Simulation summary

| compound | symmetry | system | method | remark | conduction-band effective mass [m₀] |
|---|---|---|---|---|---|
| Sb4S2TeSeI4 | Pm | +1.2% shear deformation between [010] and [100] | PBE+D4 | - | 0.31 |
| HfZrF$_8$ | C222, orthorhombic | - | LDA | doubtful | 4.01 |